Q: What does TASK give for an O vacancy near the interface of amorphous SiO2 on amorphous InGaZnO4 (model 2) (0.5 Å into the amorphous InGaZnO4 from interface 2, at a site bonded to 2 In + 1 Si) (remark: one site in one model; one charge is only metastable; the defect moves or rebonds away from this site; not converged with the cell's size; a lower structure may be missing; the same calculation in HSE06 missed its lab check)?
A: The transition level above valence band of amorphous InGaZnO4 (+2/+1) is 3.73 eV.

Task: estimate the DFT (LDA) result for Pca2₁ Hf0.5Zr0.5O2 with 3.12% Ca on cation sites, compensated by vacancies on 1.56% of O sites (clamped to the polar phase's (111) plane at -3% biaxial strain, in its own lowest orientation, one quasi-random Zr16Hf15CaO63 cell) (remark: not checked against measurements).
Answer: energy relative to the polar Pca21 film -0.4 meV per formula unit

Q: What does rev-vdW-DF2//r²SCAN+rVV10 give for SiMe3(NMe2) adsorbed on bare anatase TiO2(101) (coverage 0.86 per nm², intact) (remark: not checked against measurements)?
A: The adsorption energy (negative if bound) is -1.02 eV.

Task: estimate the rev-vdW-DF2 with HSE06 band edges result for Ge substituting for Zr in HfO4Zr (P-1, triclinic) (an ordered alloy, with the pure elements as reservoirs) (remark: not checked against measurements).
Answer: formation energy with Fermi level in mid gap 6.75 eV and most stable charge with Fermi level in mid gap 0.00 e

Task: estimate the CCSD(T)//ωB97X-D3(BJ) result for the gas-phase dissociative ionization e⁻ + MgH(OMe) → Mg(OMe)⁺ + H + 2 e⁻ (remark: not checked against measurements).
Answer: thermochemical threshold energy at 0 K 10.29 eV

Task: estimate the r²SCAN with semicore states result for an O atom (bonded to 1 In, 1 Ga and 1 Zn at 1.79 to 2.07 Å) in amorphous InGaZnO4 quenched at 270 K/ps (defect-free, quenched sample 4) (remark: such values missed their lab check; a learned potential made the glass).
Answer: quadrupole coupling C_Q of ¹⁷O 5.86 MHz

Task: estimate the RPBE//rev-vdW-DF2 result for the reaction cyclo[C(CH2CH3)(SiI2)CHCHCHCH]* → cyclo[C(CH2CH3)(SiI)CHCHCHCH]* + I* on Ru/Si-terminated CsCl-type RuSi(110).
Answer: activation barrier from the adsorbed reactant 0.77 eV

Q: What does r²SCAN + Boltzmann transport with a constant mean free path give for InNi2Ti2 (P42/mnm, tetragonal) (r2SCAN structure) (remark: this method missed its lab check; so anisotropic that a polycrystal's value can lie far from the mean)?
A: The ordinary weak-field Hall coefficient at 295 K (negative if electron-like) (field along a) is 4.56 ×10⁻¹⁰ m³/C, the ordinary weak-field Hall coefficient at 295 K (negative if electron-like) (field along c) is 6.58 ×10⁻¹⁰ m³/C and the ordinary weak-field Hall coefficient at 295 K (negative if electron-like) (averaged over directions) is 5.24 ×10⁻¹⁰ m³/C.

Task: estimate the harmonic transition-state theory on optB88-vdW//rev-vdW-DF2 result for the elementary step cyclo[CH2CH2CH2CH2CH2CH2CHCH]* → cyclo[CH2CH2CH2CHCH2CH2CHCH]* + H* on the Ru(0001) surface (remark: the same calculation in rev-vdW-DF2 missed its lab check on barriers).
Answer: log10 of the forward rate constant in s⁻¹ (200 °C) 4.9, log10 of the forward rate constant in s⁻¹ (300 °C) 6.2, log10 of the forward rate constant in s⁻¹ (400 °C) 7.1, log10 of the backward rate constant in s⁻¹ (300 °C, per site at unit coverages) 6.2 and log10 of the reaction probability per collision from the gas (300 °C) 0.0

Task: estimate the rev-vdW-DF2//r²SCAN+rVV10 result for the reaction O-H* + O-Si(nPr)(OMe)2* → (O)2Si(nPr)(OMe)* + MeOH (later ligand exchange; following O-H* + Si(nPr)(OMe)3 → O-Si(nPr)(OMe)2* + MeOH; the grafted Si is bonded to one O of the surface) on amorphous SiO2 surface bearing 4.1 OH groups per nm² (1.45 nm² cell) (remark: r2SCAN+rVV10 missed its lab check on barriers; one patch of a glass that a learned potential made; the saddle covers only part of the step).
Answer: activation barrier 1.20 eV and reverse barrier (from the adsorbed products) 0.83 eV

Q: What does r²SCAN + T-matrix and Boltzmann transport give for B substituting for O in MgO (Fm-3m, cubic) (charge +3, B relaxed off the site, like an interstitial beside a vacancy, no free-carrier scattering, 1e20 defects/cm³) (remark: this method missed its lab check on dopants that give free carriers)?
A: The lattice thermal conductivity at 300 K (with only the defect's mass change) is 53.4 W/(m K).

Task: estimate the r²SCAN+SOC result for GaNi2 (P63/mmc, hexagonal) (r2SCAN structure) (remark: the lattice has imaginary phonons at 295 K in one or more functionals).
Answer: ballistic conductance per area (across the (0001) plane) 0.447 ×10¹⁵ S/m², ballistic conductance per area (across the (10-10) plane) 0.745 ×10¹⁵ S/m², ballistic conductance per area (across the (11-20) plane) 0.719 ×10¹⁵ S/m² and ballistic conductance per area (across the (10-11) plane) 0.646 ×10¹⁵ S/m²

Q: What does PBEsol + Boltzmann transport with a constant relaxation time give for Ge5Ru3Y2 (Ibam, orthorhombic) (r2SCAN structure, axes c < a < b) (remark: the same calculation in r2SCAN missed its lab check on Hall coefficients for a constant mean free path; the mean Hall coefficient's sign depends on the scattering that is assumed; so anisotropic that a polycrystal's value can lie far from the mean)?
A: The ordinary weak-field Hall coefficient at 295 K (negative if electron-like) (field along a) is -5.53 ×10⁻¹⁰ m³/C, the ordinary weak-field Hall coefficient at 295 K (negative if electron-like) (field along b) is 16.1 ×10⁻¹⁰ m³/C, the ordinary weak-field Hall coefficient at 295 K (negative if electron-like) (field along c) is 11.6 ×10⁻¹⁰ m³/C and the ordinary weak-field Hall coefficient at 295 K (negative if electron-like) (averaged over directions) is 7.38 ×10⁻¹⁰ m³/C.

Q: What does HSE06 (partly with r²SCAN force constants) + T-matrix and Boltzmann transport give for Ge on C's site in 4H-SiC (P63mc) (4H polytype, hexagonal (h) C site, charge +1, 1 unpaired electron, no free-carrier scattering, 1e20 defects/cm³, averaged over directions) (remark: the same calculation in r2SCAN missed its lab check on dopants that give free carriers; the defect's scattering is probably a little low; leaves out scattering by the defect's spin or reorientation; rough, as its electronic state depends on the k-points; the force constants are rough)?
A: The lattice thermal conductivity at 300 K (with only the defect's force-constant change) is 182 W/(m K).

Task: estimate the DFT-HSE06 result for interstitial O in a stack of amorphous Al2O3 between TaN(001) electrodes with 4.8 more O per nm² (3.3 Å inside the electrode from interface 1, 8.0×10¹³ per cm²) (remark: one site in one model; only its sign was checked against measurements).
Answer: shift of the electron barrier (positive if the effective work function rises) -0.01 eV

Task: estimate the ωB97M-V//ωB97X-D3(BJ) result for the gas-phase dissociation BuPO3H2 → CH3CHCH2CH2P(O)(OH)2 + H (parent molecule: butylphosphonic acid) (remark: not checked against measurements).
Answer: bond dissociation energy at 0 K 4.17 eV

Q: What does B3LYP-D4/C-PCM give for the third transition state in the aqueous cleavage of the B-O bond of B(OH)2-OSi(OH)3 (a cluster model of borosilicate glass) by H3PO4 (2 further explicit waters, etchant at 1 mol/L, associative path; at this point: B-O breaks)?
A: The B-O distance (bond to the leaving group) is 1.796 Å and the magnitude of the imaginary frequency is 93 cm-1.

Q: What does PBEsol on HSE06 geometries give for Cu substituting for In in bixbyite In2O3 (Ia-3, cubic) (charge +1, spin 3/2, on the In site with 6 O at a mean 2.18 Å, about C1 symmetry, nucleus: In with 5 O at 2.09 to 2.18 Å, 3.49 Å from the atom with the most spin) (remark: the ground state is unsure; not a gapped ground state in this method)?
A: The quadrupole coupling eQVzz/h of ¹¹⁵In is -134 MHz and the net spin on the atom (in its Voronoi cell) is 0.000 electrons.

Task: estimate the RPBE//r²SCAN+rVV10 result for the reaction NH3(g) + H* → NH2* + H2(g) (exchange with a surface group; the molecule's H atom bonds to the surface group's H atom, and the rest of the molecule stays on the surface) at a surface Ga atom on GaN (11-20) surface, otherwise clean (1.14 nm² cell) (remark: not checked against measurements; a higher saddle may lie on the way; the barrier may be largely the molecule's release from another site; the saddle covers only a later part of the step).
Answer: activation barrier (from the adsorbed state) 1.58 eV, transition-state energy (relative to the separated reactants) 0.36 eV, reverse barrier (from the adsorbed products) 0.06 eV and overall barrier (largest rise from any state to a later one, desorption included) 1.58 eV

Q: What does harmonic transition-state theory on optB88-vdW//rev-vdW-DF2 give for the reaction CH3CHC* → CH2CHC* + H* on Rh(211) (remark: the same calculation in rev-vdW-DF2 missed its lab check on barriers)?
A: The log10 of the forward rate constant in s⁻¹ (200 °C) is 10.3, the log10 of the forward rate constant in s⁻¹ (300 °C) is 10.6, the log10 of the forward rate constant in s⁻¹ (400 °C) is 10.9 and the log10 of the backward rate constant in s⁻¹ (300 °C, per site at unit coverages) is 7.5.

Task: estimate the r²SCAN with HSE06 band edges result for As substituting for O in wurtzite BeO (with the pure elements as reservoirs) (remark: not converged with the cell's size; not checked against measurements).
Answer: formation energy with Fermi level in mid gap 12.81 eV and most stable charge with Fermi level in mid gap 0.00 e

Task: estimate the CCSD(T)//ωB97X-D3(BJ) result for the removal of one bromine atom from an isolated InH2Br molecule to leave InH2 (remark: not checked against measurements).
Answer: bond dissociation energy at 0 K 3.66 eV

Q: What does r²SCAN+rVV10 on rescaled PBEsol geometries give for a (111)-oriented surface of Ir (Fm-3m, cubic) (unreconstructed) (remark: not checked against measurements)?
A: The surface energy is 2.88 J/m².

Task: estimate the LAK on r²SCAN geometries result for an O atom (bonded to 4 In; 2.95 Å from the defect) at interstitial H (charge +1; as a hydroxyl; nearest metals In at 2.7 Å, In at 2.7 Å, In at 2.8 Å, In at 3.2 Å and Ga at 3.4 Å) in non-crystalline In–Ga–Zn oxide with [In]:[Ga]:[Zn] = 2:1:1 (remark: such values missed their lab check; a learned potential made the glass).
Answer: quadrupole coupling C_Q of ¹⁷O -1.63 MHz